Experimentally, Tl2WO4 (hexagonal) has a density of 7.854 g/cm³. According to r²SCAN, thallous tungstate (space group C2) has a ρ of 7.90 g cm⁻³, an energy relative to competing phases of -36 meV per atom and an atomization energy per atom of 5.12 eV/atom.
According to r²SCAN+rVV10, Sc3C (space group R-3m) has a maximum local magnetic moment of 0.66 μ_B, a μ_0M_s of 0.00 T, a modulus of the electron spin polarization P(E_F) of 0.00 % and an energy of the lowest non-ferromagnetic order relative to the ferromagnetic state of -28 meV per magnetic atom.
At the band alignment (HSE06, as a correction to r²SCAN+rVV10) level, the (100) surface of LiHgPS4 (space group I-4) shows a lowest carrier injection barrier from GaAs calculated with the HSE06 hybrid functional of 0.50 eV, a HSE06 valence band offset (hole barrier) from GaAs at the most stable surface of 1.43 eV and a ΔE_c relative to GaAs (HSE06, most stable surface) of 0.50 eV.
According to r²SCAN, nickel orthotitanate (space group P4122) has an average volume per atom of 10.4 Å3/atom.
According to r²SCAN, Zr3HfCN3 (space group Pm-3m) has a compression modulus of 261 GPa.
According to HSEsol, CaB2C6 (space group Fmm2) has an average volume per atom of 11.2 Å3/atom.
According to r²SCAN, PdSc7B24O48 (space group P1) (remark: the magnetic order is undecided) has a maximum local magnetic moment of 0.57 μ_B, a μ_0M_s of 0.01 T and an energy of the lowest non-ferromagnetic order relative to the ferromagnetic state of 0.0 meV per magnetic atom.
At the r²SCAN+rVV10 level, CsCl-type BiTh shows a maximum local magnetic moment of 0.38 μ_B, a μ_0M_s of 0.14 T, a modulus of the electron spin polarization P(E_F) of 8 % and an energy of the lowest non-ferromagnetic order relative to the ferromagnetic state of 27 meV per magnetic atom.
At the r²SCAN level, Mo36CuGa18C18 (space group Amm2) (no spin) shows an average volume per atom of 13.2 Å3/atom.
According to r²SCAN+U+rVV10, CrOF (space group Pmmn) has a sliding energy barrier of 14.44 meV Å⁻² and an interlayer sliding barrier (at the harder gap if there are two) of 14.44 meV Å⁻².
At the G₀W₀@r²SCAN level, ordered Ga0.5Al0.5Cl2 (space group Pnna) shows a calculated G₀W₀ gap of 6.82 eV.
According to r²SCAN+rVV10, CsPrMnTe3 (space group Cmcm) (remark: 4f levels left out) has a calculated bandgap energy of 1.67 eV.
According to r²SCAN+D4, a (1 0 0) slab of Th2CI3 (space group Pbcn) has a surface energy σ of 0.18 J m⁻².
At the r²SCAN level, ordered IrAs2.875P0.125 (space group Pm) shows an E_form of -0.50 eV/atom.
According to r²SCAN, Zn7Ni5Y (space group Imm2) has a net magnetic moment μ of 0.00 μ_B/atom.
At the r²SCAN level, Al3Sm5BaSi9ON20 (space group P1) shows a r2SCAN-calculated ε_inf of 4.93.